Crystal & Case & Method & Remark & Shortest Co-Al distance from the solute [Å] & Shortest Co-N distance from the solute [Å] & Bader charge of the Co solute [e] & Hirshfeld magnetic moment of the Co solute [μB] & Voronoi volume of the Co solute [Å³] \\
\hline
substitutional Co on Sc sites at the Al3Sc(111)/TaN(0001) interface (WC-type TaN, N-terminated) & most stable site, one solute atom per 0.87 nm², matched at 1:4 surface cells, rotated by 0°, TaN strained by -1.6% and -1.6% & r²SCAN & an idealized interface, with no sites tried inside the TaN & 2.23 & 2.87 & -3.96 & 0.00 & 12.0 \\